Simulation summary

Crystal, Case, Functional, Remark, Result
clean GaN(11-20) surface, "reaction Mg(C5H5)2(g) → MgC5H5* + C5H5* (dissociative adsorption; MgC5H5 goes to the Ga atom and C5H5 to the N atom) at two bonded surface atoms (bare Ga and bare N), 1.14 nm² cell", r²SCAN+rVV10, not checked against measurements, ΔE_ads before reaction (negative if bound) -1.50 eV
CuCl(110) slab, "ligand transfer Cl* + HBr → Br* + HCl, which hands Br to a top Cu atom (originally bonded to 3 Cl), 1.60 nm² cell", HSE06-D3(BJ)//r²SCAN+rVV10, "not checked against measurements; the whole slab distorted, so it may not be the real surface", "adsorption energy of the reactant in the initial state, negative when bound -0.43 eV; overall reaction energy, separated reactants to separated products -0.32 eV; reaction energy with products still adsorbed, relative to the separated reactants -0.66 eV; ΔE_des of the gaseous product 0.34 eV"
clean GaP(110) surface, "reaction GaCl3(g) → GaCl2* + Cl* (dissociative adsorption; GaCl2 goes to the P atom and Cl to the Ga atom) at two bonded surface atoms (bare Ga and bare P), 1.25 nm² cell", HSE06-D3(BJ)//r²SCAN+rVV10, not checked against measurements, pre-reaction adsorption energy (negative = energetically favorable) -2.67 eV; ΔE from reactants at infinite separation to product -2.10 eV
α-cristobalite SiO2(101) with an F coverage of 4.9 nm⁻², "ligand transfer F* + SnCl4 → Cl* + SnFCl3, which hands Cl to a top Si atom (originally bonded to 3 O and 1 F), 1.63 nm² cell", ωB97M-V//r²SCAN+rVV10 with a CCSD(T) cluster correction, not checked against measurements, "adsorption energy of the reactant in the initial state, negative when bound -0.37 eV; overall reaction energy, separated reactants to separated products 0.92 eV; reaction energy with products still adsorbed, relative to the separated reactants 0.47 eV; ΔE_des of the gaseous product 0.46 eV"
H-covered AlN(000-1), "reaction GaH(g) + H* → GaH2* (insertion in a surface bond) at a surface N atom, H on three top atoms in four, 1.00 nm² cell", rev-vdW-DF2//r²SCAN+rVV10, not checked against measurements, "ΔE_ads before reaction (negative if bound) -1.34 eV; overall reaction energy, from the separated reactants to the product -1.40 eV"
clean GaAs(110) surface, "reaction PH3(g) → PH2* + H* (dissociative adsorption; PH2 goes to the In atom and H to the As atom) at two bonded surface atoms (bare In and bare As), 1.35 nm² cell", r²SCAN+rVV10, not checked against measurements; the adsorbed state is at another site, ΔE_ads before reaction (negative if bound) -0.81 eV
"a-Al2O3, surface OH number density = 7.2 per nm²", "etch step HCl(g) → Cl (held as an anion, near the surface but with no covalent bond to it) + H (on 1 OH), with the surface's O-H formed, and O-H parted (HCl splitting its H-Cl bond, starting over Al and O), 1.11 nm² cell", rev-vdW-DF2//r²SCAN+rVV10, "not checked against measurements; one patch of a glass that a learned potential made; the surface is metastable, as it has a lower form", "adsorption energy of the reactant in the initial state, negative when bound -0.48 eV; reaction energy ΔEr from the isolated reactants to the product -1.10 eV"
Ge(111):H with one H per top Ge, "etch step (*Ge)2GeI2 + I2(g) → (*Ge)GeI3 + *GeI (I2 breaking the Ge-Ge back bond; once the site has reacted with 1 HI), 1.25 nm² cell", r²SCAN+rVV10, not checked against measurements, "adsorption energy of the reactant in the initial state, negative when bound -0.63 eV"
β-phase Si3N4(0001) at coverages of 6.0 NH2 nm⁻² and 6.0 NH nm⁻², "reaction N-H* + PO(OMe)3 → N-PO(OMe)2* + MeOH (first ligand exchange), 1.50 nm² cell", r²SCAN+rVV10, not checked against measurements, pre-reaction adsorption energy (negative = energetically favorable) -0.68 eV; overall reaction energy ΔE (isolated reactants → isolated products) -0.25 eV; reaction energy from separated reactants to separated products at the most favorable site found -0.37 eV; relative energy of the adsorbed product state before desorption (separated reactants = 0) -0.66 eV; volatile by-product desorption energy 0.41 eV
otherwise clean GaAs(001)-c(4×4)α, "reaction AsH3(g) + Cl* → AsH2* + HCl(g) (exchange with a surface group; the molecule's H atom bonds to the surface group's Cl atom, and the rest of the molecule stays on the surface) at a surface Ga atom, a neighbouring As bears H, the dimer is the middle one of its block, 1.28 nm² cell", HSE06-D3(BJ)//r²SCAN+rVV10, not checked against measurements, "ΔE_ads before reaction (negative if bound) -0.82 eV; reaction energy ΔE, separated reactants → separated products 0.35 eV; energy change from separated reactants to products still adsorbed on the surface 0.50 eV"
hydrogen-terminated 4H-SiC(000-1) with one C-H bond per top-layer C atom, "etch step (*Si)3CH + HF(g) → (*Si)3CF + H2(g) (HF replacing H), 0.98 nm² cell", RPBE//r²SCAN+rVV10, not checked against measurements; on the hexagonally stacked one of this polytype's two terraces, energy of adsorption before reaction (negative = favourable) 0.02 eV; overall reaction energy (isolated reactants to isolated products) 1.43 eV; relative energy of the adsorbed product state (separated reactants = 0) 1.44 eV; desorption energy E_des of the volatile product -0.01 eV
otherwise clean InP(111)A-2x2, "reaction H2(g) + CH3* → H* + CH4(g) (exchange with a surface group; the molecule's H atom bonds to the surface group's C atom, and the rest of the molecule stays on the surface) at a surface In atom, a neighbouring P bears H, 1.80 nm² cell", rev-vdW-DF2//r²SCAN+rVV10, not checked against measurements, "ΔE_ads before reaction (negative if bound) -0.05 eV; reaction energy ΔE, separated reactants → separated products -0.38 eV; energy change from separated reactants to products still adsorbed on the surface -0.51 eV; energy of desorption of the gaseous product 0.13 eV"
pristine Re(0001) surface, "reaction SiMe3(NMe2) → SiMe3* + NMe2* (dissociative adsorption), 1.05 nm² cell", RPBE//r²SCAN+rVV10, not checked against measurements, "ΔE_ads before reaction (negative if bound) 0.66 eV; overall reaction energy, from the separated reactants to the product 0.35 eV"
"hydroxylated β-Ga2O3 substrate, (010) face, OH site density 5.8 nm^-2 (terminal) and 5.8 nm^-2 (bridging)", "reaction O-SnMe3* + H2O → O-SnMe2(OH)* + CH4 (co-reactant's ligand exchange; following O-H* + SnMe4 → O-SnMe3* + CH4; the grafted Sn is bonded to one O of the surface), 1.37 nm² cell", r²SCAN+rVV10, not checked against measurements, "ΔE_ads before reaction (negative if bound) -1.02 eV; reaction energy ΔE, separated reactants → separated products -1.09 eV; reaction energy at the most stable site found, from separated reactants to separated products -1.15 eV; energy change from separated reactants to products still adsorbed on the surface -1.27 eV; energy of desorption of the gaseous product 0.18 eV"
otherwise H-terminated diamond(001)-(2×1) surface, "reaction C2H2(g) → C2H2* (addition to dangling bonds; one C atom bonds to each site) at the two atoms of one dimer (bare C and bare C), 1.01 nm² cell", RPBE//r²SCAN+rVV10, not checked against measurements, "ΔE_ads before reaction (negative if bound) 0.01 eV; overall reaction energy, from the separated reactants to the product -2.89 eV"
(100) surface of Si0.5Ge0.5 in the 2×1 reconstruction with one F at each end of every dimer, "etch step (*GeF)(*Si)2SiF + HF(g) → (*Si)2SiF2 + *GeHF (HF breaking the Si-Ge dimer bond), at the Si that starts bonded to F at 1.60, Si at 2.35, Si at 2.36 and Ge at 2.47 Å, whose 2.47 Å bond breaks, 1.22 nm² cell", rev-vdW-DF2//r²SCAN+rVV10, not checked against measurements; one random arrangement of the alloy, energy of adsorption before reaction (negative = favourable) -0.51 eV
pristine bixbyite Y2O3(111) surface, "ligand transfer O* + PCl3 → O-PCl2* + Cl*, which hands Cl to a top Y atom (originally bonded to 5 O), 1.94 nm² cell", ωB97M-V//r²SCAN+rVV10, not checked against measurements, "adsorption energy of the reactant in the initial state, negative when bound -0.94 eV"
hydroxylated monoclinic-phase ZrO2(-111) at 4.5 bridging OH per nm², "reaction O-H* + HfCp(NMe2)3 → O-Hf(C5H5)(NMe2)2* + HNMe2 (first ligand exchange), 1.33 nm² cell", r²SCAN+rVV10, not checked against measurements; includes a rearrangement of the surface, pre-reaction adsorption energy (negative = energetically favorable) -1.57 eV
clean InSb(110) surface, "reaction Si2H6(g) → SiH3* + SiH3* (dissociative adsorption; SiH3 goes to the In atom and SiH3 to the Sb atom) at two bonded surface atoms (bare In and bare Sb), 1.80 nm² cell", HSE06-D3(BJ)//r²SCAN+rVV10, not checked against measurements, "ΔE_ads before reaction (negative if bound) -0.73 eV; overall reaction energy, from the separated reactants to the product -0.96 eV"
monoclinic HfO2(-111) hydroxylated to 2.3 terminal OH/nm² and 2.3 bridging OH/nm², "reaction O-InMe2* + H2O → O-InMe(OH)* + CH4 (co-reactant's ligand exchange; following O-H* + InMe3 → O-InMe2* + CH4; the grafted In is bonded to one O and one OH of the surface), 1.31 nm² cell", HSE06-D3(BJ)//r²SCAN+rVV10, not checked against measurements, pre-reaction adsorption energy (negative = energetically favorable) -1.31 eV; overall reaction energy ΔE (isolated reactants → isolated products) -1.48 eV; relative energy of the adsorbed product state before desorption (separated reactants = 0) -1.79 eV; volatile by-product desorption energy 0.31 eV
H-terminated Si(111), "reaction GeCl2(g) + H* → GeHCl2* (insertion in a surface bond) at a surface Si atom, 1.15 nm² cell", HSE06-D3(BJ)//r²SCAN+rVV10, not checked against measurements, "ΔE_ads before reaction (negative if bound) -0.59 eV; overall reaction energy, from the separated reactants to the product -1.16 eV"
LiF(100) slab, "ligand transfer F* + Si(CH3)4 → CH3* + SiF(CH3)3, which hands CH3 to a top Li atom (originally bonded to 5 F), 1.18 nm² cell", ωB97M-V//r²SCAN+rVV10, not checked against measurements, "adsorption energy of the reactant in the initial state, negative when bound -0.31 eV; overall reaction energy, separated reactants to separated products 1.93 eV; reaction energy with products still adsorbed, relative to the separated reactants 2.61 eV"
clean InN(000-1)-(2×2) with In adatoms, "reaction In(CH3)3(g) → In(CH3)2* + CH3* (dissociative adsorption; In(CH3)2 goes to the N rest atom and CH3 to the In adatom) at an adatom and the nearest rest atom (bare In and bare N), 1.30 nm² cell", RPBE//r²SCAN+rVV10, not checked against measurements, "ΔE_ads before reaction (negative if bound) -0.68 eV; overall reaction energy, from the separated reactants to the product -1.97 eV"
"TiN(111), with a full layer of O in the places of the next N, and H on one O in three", "reaction O-H* + TiCl4 → O-TiCl3* + HCl (first ligand exchange), 0.93 nm² cell", rev-vdW-DF2//r²SCAN+rVV10, not checked against measurements, "ΔE_ads before reaction (negative if bound) -0.72 eV; reaction energy at the most stable site found, from separated reactants to separated products -0.40 eV; energy change from separated reactants to products still adsorbed on the surface -0.58 eV"
bare In0.5Ga0.5As(110) slab, "etch step *AsH + HBr(g) → Br (on 1 In) + *AsH-H (HBr splitting its H-Br bond; once the site has reacted with 1 HBr), 1.46 nm² cell", r²SCAN+rVV10, not checked against measurements; the alloy is an ordered stand-in, energy of adsorption before reaction (negative = favourable) -0.72 eV; energy of the product state with respect to the non-interacting reactants -0.56 eV
pristine Au(111) surface, "reaction SiH2Cl2 → SiH2Cl* + Cl* (dissociative adsorption), 1.16 nm² cell", r²SCAN+rVV10, not checked against measurements, "ΔE_ads before reaction (negative if bound) -0.52 eV; overall reaction energy, from the separated reactants to the product -0.17 eV"
"hydroxylated hexagonal La2O3(0001), with 10.0 OH per nm²", "reaction OH* + H2O2 → OOH* + H2O (surface group's replacement), 1.20 nm² cell", ωB97M-V//r²SCAN+rVV10, not checked against measurements, "ΔE_ads before reaction (negative if bound) -1.20 eV; reaction energy at the most stable site found, from separated reactants to separated products -0.48 eV"
six-coordinate site of α-AlF3(01-12), "ligand transfer F* + SiHCl(CH3)2 → H* + SiFCl(CH3)2, which hands H to a top Al atom (originally bonded to 6 F), 1.92 nm² cell", r²SCAN+rVV10, not checked against measurements, "adsorption energy of the reactant in the initial state, negative when bound -1.11 eV; overall reaction energy, separated reactants to separated products 0.50 eV; reaction energy with products still adsorbed, relative to the separated reactants -0.96 eV; ΔE_des of the gaseous product 1.46 eV"
clean anatase TiO2(001), "etch step CH2F2(g) → CH2 (on 2 O) + 2 F (each on 1 Ti), with the surface's Ti-O and Ti-O parted (CH2F2 breaking its C-F bond), 1.28 nm² cell", HSE06-D3(BJ)//r²SCAN+rVV10, "not checked against measurements; the surface is metastable, as it has a lower form", "adsorption energy of the reactant in the initial state, negative when bound -0.57 eV; reaction energy ΔEr from the isolated reactants to the product -4.50 eV"
sixfold-coordinated site on ScF3(100), "ligand transfer F* + BCl3 → Cl* + BFCl2, which hands Cl to a top Sc atom (originally bonded to 6 F), 1.62 nm² cell", rev-vdW-DF2//r²SCAN+rVV10, not checked against measurements, "adsorption energy of the reactant in the initial state, negative when bound -0.93 eV; overall reaction energy, separated reactants to separated products -0.42 eV; reaction energy with products still adsorbed, relative to the separated reactants -1.48 eV; ΔE_des of the gaseous product 1.05 eV"
clean (100) surface of NiO, "ligand transfer O* + SF4 → O-SF3* + F*, which hands F to a top Ni atom (originally bonded to 5 O), 1.38 nm² cell", rev-vdW-DF2//r²SCAN+rVV10, not checked against measurements, "adsorption energy of the reactant in the initial state, negative when bound -0.81 eV; reaction energy ΔEr from the isolated reactants to the product -0.77 eV"
MgF2(110) slab, "ligand transfer F* + SiCl3(CH3) → Cl* + SiFCl2(CH3), which hands Cl to a top Mg atom (originally bonded to 5 F), 1.58 nm² cell", ωB97M-V//r²SCAN+rVV10, not checked against measurements, "adsorption energy of the reactant in the initial state, negative when bound -0.93 eV; reaction energy with products still adsorbed, relative to the separated reactants -0.70 eV"